Simulation summary

When H elimination from adsorbed Rh(hfac)(CO)2, Rh(hfac)(CO)2* → Rh(CF3C(O)CC(CF3)O)(CO)2* + H*, on Rh(211) at an B precoverage of 11.2 nm⁻² (1.78 nm² cell, hfac: hexafluoroacetylacetonate) is calculated with optB88-vdW//rev-vdW-DF2 (remark: the same calculation in rev-vdW-DF2 missed its lab check on clean surfaces' barriers; the surface itself rearranges; it binds differently on the clean surface), the ΔΔE_TS (covered − clean, each vs. gas phase) is 0.47 eV. When the reaction H2O2* → OOH* + H* on Ir(111) precovered with 1.9 hfac per nm² (1.61 nm² cell, hfac: hexafluoroacetylacetonate) is calculated with optB88-vdW//rev-vdW-DF2 (remark: the same calculation in rev-vdW-DF2 missed its lab check on clean surfaces' barriers; the barrier may be far too high, as the path may not begin at the reactant's lowest pose; only an estimate, as no saddle converged; a reactant or product has no intact minimum; the clean surface's cell may differ in width; further bonds break past the saddle), the ΔΔE_TS (covered − clean, each vs. gas phase) is -0.13 eV. When the reaction chd* → cyclo[CH2CHCHCHCHCH]* + H* on Ru(0001) precovered with 1.9 (MeCp) per nm² (1.59 nm² cell, chd: 1,3-cyclohexadiene) is calculated with rev-vdW-DF2 (remark: this method missed its lab check on clean surfaces' barriers; the clean surface's cell may differ in width), the ΔΔE_TS (covered − clean, each vs. gas phase) is 0.58 eV. We ran r2SCAN+rVV10//rev-vdW-DF2 on the reaction MoCp(CO)2(NO)* + O* → MoCp(CO)(NO)* + CO2* on Mo(321) precovered with 10.8 O per nm² (1.67 nm² of surface per periodic cell) (remark: the same calculation in rev-vdW-DF2 missed its lab check on clean surfaces' barriers; the barrier may be too high, as the path starts above the reactants' lowest state; the layer rearranges into a higher form than its reference, and a lower one may exist; the clean surface's cell may differ in width; the clean surface's value is doubtful) and found that its ΔΔE_TS (covered − clean, each vs. gas phase) is 4.52 eV.